GeLiSe [P3̄m1, trigonal], start: HSE06 by G₀W₀@HSE06 with spin-orbit coupling → classification margin from one-shot GW 0.12 eV, signed inversion gap at the G0W0 level (negative when bands are inverted) -0.12 eV
NbMnSi [P-62m] by PBEsol → ΔEf -0.61 eV per atom
Pd₃Se₄ [Fd3̄m, cubic] by r2SCAN+DMFT at 600 K with a fixed double counting, paramagnetic → DMFT spectral gap in the paramagnetic state 0.0 eV, mass enhancement m*/m from DFT+DMFT 1.06, DMFT electronic specific heat coefficient per formula unit 7.6 mJ/(mol K²), largest instantaneous local magnetic moment along one axis from DMFT 0.98 μB, largest screened local moment along one axis from paramagnetic DMFT 0.05 μB
Cr₂LuZn₄ [I4/mmm, tetragonal] by r²SCAN → density ρ 8.11 g/cm^3, energy relative to competing phases -2 meV per atom, crystal binding energy relative to isolated atoms 2.70 eV per atom, electronic DOS g(EF) 0.22 per eV per atom
O₅Sr₄Zn [Cmcm, orthorhombic] by r²SCAN → volume 16.5 Å^3/atom
Ge₂Ru₄TiV [R3̄m, rhombohedral] by r²SCAN → B0 251 GPa
GeO₂Si₂ [P1, triclinic] by r²SCAN → density ρ 3.12 g/cm^3, energy relative to competing phases 58 meV per atom, crystal binding energy relative to isolated atoms 5.53 eV per atom
Nb₂O₈Sr₃ [R3̄m, rhombohedral] by r2SCANh → magnetization M 0.00 μB per atom
cubic AsB [F4̄3m, cubic] by r2SCAN+rVV10 → magnetization M 0.00 μB per atom
As₂BaGaLiO₅Sc₂Sr₂ [Imma, orthorhombic] by r²SCAN → volume 16.8 Å^3/atom
Ba2Bi2OSe4 [P4/mmm] by r²SCAN → density ρ 6.62 g/cm^3, energy relative to competing phases 274 meV per atom, crystal binding energy relative to isolated atoms 3.64 eV per atom
Ir₂NiO₅ [C2/c, monoclinic] by r2SCAN+U → ΔEf -0.93 eV per atom